AlN(10-10)-supported Mg_4 cluster (bare support), most favorable adsorption geometry found, cluster unreacted with the surface
functional: rev-vdW-DF2
remark: the same calculation in r2SCAN+rVV10 missed its lab check; a much lower form may have been missed; a cluster changed between flat and heaped in this method; the flat form isn't level
cluster binding energy per atom vs. separated adatoms on the surface (positive = bound): 0.08 eV
detachment energy of one atom to an isolated adatom: 0.38 eV
E_f/atom, referenced to the bulk metal: -0.03 eV
cohesive energy per atom of the adsorbed cluster, including its bonding to the surface, vs. free atoms (positive = bound): 1.40 eV

F-43m phase of AlP with Te-for-P substitution at 6.25% of the P positions (doping level 1.5×10²¹ cm⁻³), non-SOC calculation, ordered array of neutral impurities, host at its undoped r2SCAN lattice constants
functional: TASK on r2SCAN geometries
remark: the same calculation in HSE06 missed its lab check
theoretical doped-minus-undoped band gap difference using the host-like band edges: -0.092 eV

monoclinic zirconia [P21/c, no. 14], Cu-on-Zr substitution (Cu_Zr), N↑ − N↓ equivalent to 1 μB at q = 0 and 0 μB at q = -1
functional: r²SCAN
remark: the spin is unsure; such barriers missed their lab check, and real ones can be far lower
ΔEb for electron capture, q = 0 (classical, from potential energy curves along the configuration coordinate): 1.96 eV

elementary step Rh(PF3)2* + * → Rh(PF3)* + PF3* on Rh(100)
functional: optB88-vdW//rev-vdW-DF2
remark: the same calculation in rev-vdW-DF2 missed its lab check; a ligand is bound by another atom than usual; an earlier saddle may be higher
activation energy from the adsorbed reactant: 0.06 eV